Task: estimate the r2SCAN result for Ca2Pt7AlSi3 [I-4m2].
Answer: G 57.5 GPa, Young's modulus 154 GPa, Poisson ratio 0.34, mass density 11.6 g/cm^3, inverse volume compressibility 157 GPa and universal anisotropy factor A_U 0.11

Task: estimate the r2SCAN result for BaGa2Si2O8 [C2/c].
Answer: per-atom electron population of the occupied Si(3p) states 0.9, normalized first moment of the occupied Si 3p projected density of states about the VBM -3.50 eV, per-atom electron population of the occupied O(2p) states 5.1 and normalized first moment of the occupied O 2p projected density of states about the VBM -2.06 eV

Q: What does r2SCAN give for BiScTeO6 [P-31c]?
A: The electron DOS effective mass is 0.56 mₑ, the effective density of states in the conduction band at 300 K is 1e+19 per cm³, the E_CB2 − E_CB1 is 0.85 eV, the hole effective mass is 0.65 mₑ, the hole DOS effective mass is 0.63 mₑ and the valence-band effective DOS at 300 K is 1.3e+19 per cm³.

Q: What does r2SCAN give for Nb6CP2 [C2/m]?
A: The second-order elastic constant C11 is 266 GPa, the second-order elastic constant C12 is 170 GPa, the second-order elastic constant C13 is 173 GPa, the second-order elastic constant C22 is 362 GPa, the second-order elastic constant C23 is 128 GPa and the second-order elastic constant C33 is 399 GPa.